Calculated properties

PET-OMat-S (machine-learned potential) gives CdAl4As4S [R3m] a VRH shear modulus G of 34.55 GPa, an E_Hill of 87.74 GPa, a stiffness matrix element C11 of 115.4 GPa, a stiffness matrix element C12 of 39.54 GPa, a stiffness matrix element C13 of 33.39 GPa and a stiffness matrix element C33 of 128.2 GPa.

PET-OMAD-S (machine-learned potential) predicts that TaPt2 [Immm] has a VRH shear modulus G of 96.93 GPa, an E_Hill of 257.9 GPa, a Hill-averaged Poisson ratio of 0.330, a polycrystalline P-wave velocity of 4.341 km/s, a transverse sound velocity vt of the polycrystalline aggregate of 2.186 km/s and a ΘD (elastic) of 292.1 K.

GGA-PBEsol gives TaNb5As2P4 [P1] a VRH shear modulus G of 112.0 GPa, an E_Hill of 282.2 GPa, a frequency of the highest optical mode at Γ in the computed cell of 400.9 1/cm, a formation energy referenced to the Fdd2 phases of Nb3AsP2 and Ta3AsP2 of -0.925 meV atom⁻¹, a Hill-averaged Poisson ratio of 0.260 and a polycrystalline P-wave velocity of 6.604 km/s.

MACE-MPA-0 (machine-learned potential) gives lead metaniobate (PbNb2O6) [C2/m] a VRH shear modulus G of 37.51 GPa, an E_Hill of 98.94 GPa, a Hill-averaged Poisson ratio of 0.319, a polycrystalline P-wave velocity of 4.933 km/s, a transverse sound velocity vt of the polycrystalline aggregate of 2.544 km/s and a ΘD (elastic) of 339.6 K. As measured, PbNb2O6 (phase not stated) has a Young's modulus of 29 GPa (ceramic, 298 K). As measured, PbNb2O6 (Amm2) has a longitudinal speed of sound of 2.75 km/s (ceramic, thickness direction of transducer element).

PET-MAD-S 1.6 (machine-learned potential) predicts that La2Pt4ZnAg3 [C222] has a VRH shear modulus G of 25.30 GPa, an E_Hill of 70.45 GPa, a frequency of the highest optical mode at Γ in the computed cell of 182.3 1/cm, a formation energy referenced to the I4/mmm phases of LaPt2Zn2 and LaPt2Ag2 of 10.1 meV atom⁻¹, a Hill-averaged Poisson ratio of 0.392 and a polycrystalline P-wave velocity of 3.486 km/s.

MACE-MPA-0 (machine-learned potential) predicts that Sn2Zn2Se3Te [C2] (remark: doubtful: it relaxed to a cell whose proportions differ from the given one's by over 8%) has a VRH shear modulus G of 8.92 GPa, an E_Hill of 23.14 GPa, a Hill-averaged Poisson ratio of 0.297, a polycrystalline P-wave velocity of 2.420 km/s, a transverse sound velocity vt of the polycrystalline aggregate of 1.301 km/s and a ΘD (elastic) of 141.0 K.

PET-OMat-S (machine-learned potential) predicts that InGa3AlAs5 [Imm2] has a VRH shear modulus G of 33.85 GPa, an E_Hill of 84.90 GPa, a Hill-averaged Poisson ratio of 0.254, a Vickers hardness HV from an empirical formula of 5.111 GPa, a polycrystalline P-wave velocity of 4.604 km/s and a transverse sound velocity vt of the polycrystalline aggregate of 2.643 km/s.

PET-OMAD-S (machine-learned potential) gives LaAuAl6 [P4/mmm] a VRH shear modulus G of 28.74 GPa, an E_Hill of 76.70 GPa, a stiffness matrix element C11 of 109.6 GPa, a stiffness matrix element C12 of 49.82 GPa, a stiffness matrix element C13 of 66.83 GPa and a stiffness matrix element C33 of 112.2 GPa.